{"compound": "Y8GaGe3Te4", "space_group": "R-3m, no. 166", "system": "neutral germanium-on-tellurium antisite (Ge(Te)) (site 2 of 2), 32-atom supercell, referenced to the pure elements", "method": "PBEsol", "formation energy [eV]": 2.15}
{"compound": "TaW4N5", "space_group": "P-6m2, no. 187", "system": "neutral vacancy on the nitrogen sublattice (V(N)) (site 3 of 3), 40-atom supercell, referenced to the pure elements", "method": "vdW-DF-cx", "remark": "doubtful: it includes the strain energy of another functional's geometry", "formation energy [eV]": 0.63}
{"compound": "RbNaSe", "space_group": "P4/nmm, no. 129", "system": "neutral selenium self-interstitial (Se(i)), 24-atom supercell, referenced to the pure elements", "method": "MACE-MPA-0 (machine-learned potential)", "formation energy [eV]": 0.51}
{"compound": "TiMo3Se4Te4", "space_group": "P3m1, no. 156", "system": "neutral tellurium-on-selenium antisite (Te(Se)) (site 4 of 4), 36-atom supercell, referenced to the pure elements", "method": "r²SCAN+rVV10", "formation energy [eV]": 0.76}
{"compound": "Sc3Si", "space_group": "Pnma, no. 62", "system": "neutral vacancy on the scandium sublattice (V(Sc)) (3-fold site), Sc-rich case, periodic cell with 32 atoms", "method": "r2SCAN", "formation energy [eV]": 2.25}
{"compound": "In4BiTe3", "space_group": "I4/mmm", "system": "neutral Te-on-Bi antisite, 32-atom cell, from the pure elements", "method": "PBEsol", "formation energy [eV]": -0.58}
{"compound": "MnIn2GeO6", "space_group": "R3, no. 146", "system": "neutral vacancy on the indium sublattice (V(In)) (site 2 of 2), 40-atom supercell, referenced to the pure elements", "method": "r²SCAN+rVV10", "remark": "doubtful: it includes the strain energy of another functional's geometry", "formation energy [eV]": 4.16}
{"compound": "TaMo3", "space_group": "P4/mmm, no. 123", "system": "neutral tantalum-on-molybdenum antisite (Ta(Mo)) (site 2 of 4), Mo-rich case, periodic cell with 32 atoms", "method": "HSE06", "remark": "doubtful: it includes the strain energy of another functional's geometry", "formation energy [eV]": -0.15}